Computed values

| Compound | Symmetry | System | Functional | Remark | Result |
|---|---|---|---|---|---|
| HfZrO4 | P-1 | Si on Zr's site, an ordered alloy | HSE06 | the host's gap may be too narrow | transition level above valence band (0/-1) 4.70 eV; transition level below conduction band (0/-1) 0.75 eV; transition level above valence band (-1/-2) 4.96 eV; transition level below conduction band (-1/-2) 0.49 eV |
| Sb substituting for Mo in free-standing monolayer 2H-MoTe<sub>2</sub> | - | - | r2SCAN+rVV10 + spin-orbit coupling | such values missed their lab check | transition level above valence band (+2/+1) -0.63 eV; transition level below conduction band (+2/+1) 1.67 eV; transition level relative to the vacuum level (+2/+1) -5.58 eV; transition level above valence band (+1/0) -0.06 eV; transition level below conduction band (+1/0) 1.10 eV; transition level relative to the vacuum level (+1/0) -5.01 eV |